Simulation summary

We ran r²SCAN+rVV10 on Ta(110)-supported Rh4 cluster (lowest-energy structure lying parallel to the surface) and found that its shortest Rh-Rh bond length in the cluster is 2.83 Å, its minimum distance to surface Ta atoms is 2.46 Å, its Bader charge transfer from the cluster to the support (positive when the cluster loses electrons) is -3.39 e, its sum of the Hirshfeld spin moments of the cluster atoms is 0.0 μB and its metal–support adhesion energy of the whole cluster, with the free cluster held in its adsorbed shape (positive if bound) is 22.76 eV.